We ran DFT-LDA on Cr3WSb8 (P422) (remark: doubtful: it includes the strain energy of another functional's geometry) and found that its energy of mixing from CrSb2 and WSb2 in the I4/mcm structure is -2.589 meV/atom.